## CaPd2As2 (No. 139), compare: mixture
RPBE against the same mixture relaxed again results
energy above the competing-phase mixture (RPBE): 8 meV/atom

## Sc10Te19 (100) surface (No. 86)
the study of adsorption in HSE06+D4 (starting from r2SCAN+rVV10's structures) results
ΔE_S* (HSE06+D4): -0.76 eV

## Ag2MgGeS4 (No. 82)
DD-RSH-CAM with spin-orbit coupling results
calculated energy by which the lowest direct gap exceeds the band gap with the DD-RSH-CAM functional: 0.00 eV

## PdBi (No. 194)
r2SCAN+rVV10 results
net magnetization: 0.00 μB/atom

## wolframite-type manganese(II) molybdate
r2SCAN+U results
OH adsorption free energy: 1.21 eV
oxygen evolution overpotential η: 0.94 V
free energy change from *OH to *O: 2.17 eV
absolute deviation of ΔG_O − ΔG_OH from 1.6 eV: 0.57 eV

## Ga2SeS (No. 164), neutral Ga monovacancy, Ga-rich growth conditions
r2SCAN+rVV10 results
E_form: 2.71 eV

## Na4UMo4O16 (No. 88)
r²SCAN results
compression modulus: 47 GPa

## Sr8BeMn3Ge8O4S24 (No. 82)
r²SCAN results
compression modulus: 47 GPa

## Sc2NiAg (P4/mmm)
r²SCAN results
net magnetization: 0.00 μB/atom

## gallium orthotantalate (GaTaO4) (No. 12)
r²SCAN results
net magnetization: 0.00 μB/atom

## Mg2CdZnS4 (No. 31)
r²SCAN results
atomic volume: 22.5 Å³ per atom

## half-Heusler TiPtGe (No. 216)
r2SCAN+rVV10 results
calculated band gap E_g: 1.10 eV

## BeGeP2 (I-42d)
r2SCAN, without spin-orbit coupling, over all directions results
CBM effective mass: 0.40 m_e

## palladium (Pd)
r²SCAN results
modulus of elasticity in shear: 58 GPa
elastic modulus: 156 GPa
experiment: shear modulus 43 GPa (polycrystal, coarse-grained, fully dense), Young's modulus 124 GPa (fcc)

## Ca3Au3In (102) surface (No. 62)
r²SCAN results
work function: 3.26 eV

## AgCdInS3 (No. 8)
r²SCAN results
ion-clamped dielectric constant (r²SCAN): 6.38